- Mg₂SiO₄ (dimagnesium silicate) (space group Cmc2₁), point defect Ga_Si, 1 in every 6 substituted: DD-RSH-CAM theoretical largest gap near EF 5.781 eV, total magnetization of the cell 1 μ_B, highest spin magnetic moment among all atomic sites 0.417 μ_B; vs lab value: undoped Mg2SiO4 (forsterite, Pnma): band gap = 8.7 eV (300 K, normal-incidence specular reflectance)
- CsMgTlCl₆(112̄0) surface (space group P312), slab thickness = 6.6 Å: DFT (PBEsol) surface energy 0.14 J/m²
- HfGeO₄ (hafnium germanate) (space group Cmmm), (010)-oriented surface, slab thickness = 6.6 Å: DFT (PBEsol) surface energy 1.01 J/m²
- CaCu₂O₃ (space group Pmmn), point defect Cr_Ca, 1 in every 8 substituted: DFT (PBEsol) substitutional energy 2.57 eV
- Ta₃Co (space group Pm3̄n): DFT (PBEsol) density of states within about 0.4 eV of the Fermi energy 0.768 states/eV per atom
- SrIn₂I₄ (space group C2/m): r²SCAN+SOC enthalpy of formation -1.25 eV/atom
- BaIrIn2 (space group Cmcm), (110) surface, 4.1 Å film: r²SCAN+D3(BJ)-ATM theoretical band gap Eg 0.00 eV
- Gd2S3-type scandium(III) oxide(100) surface (space group Pnma), slab thickness = 5.6 Å: HSE06 hybrid DFT nearest-neighbor distance averaged over all atoms 2.058 Å, extent of the slab's atomic coordinates along the surface normal 5.219 Å, shortest interatomic distance d_min 2.010 Å
- ordered MgS₀.₅Te₀.₅ (space group R3m), point defect V_Mg⁰ (next to 1 S and 3 Te), 64 atoms per supercell: PBEsol+D3(BJ) theoretical largest gap near EF 1.231 eV, theoretical highest occupied to lowest unoccupied eigenvalue gap 0.060 eV
- M-europium tantalate, point defect Cl_O (3-fold site), 1 in every 16 substituted: SevenNet-l3i5 (machine-learned potential) substitutional energy 0.80 eV
- VOF₃ (vanadyl trifluoride) (space group Cmc2₁), nanosheet, 2-layer slab: HSE06+D3 ionization potential (IP) 11.40 eV
- DySI (space group Pmmn), nanosheet, 1L: rVV10 (remark: not the ground state; doubtful: the cells may be in different spin or electronic states, so their differences needn't come from the stated change) nearest-neighbor distance averaged over all atoms 2.840 Å, unit-cell edge length a 4.230 Å, unit cell dimension b 5.358 Å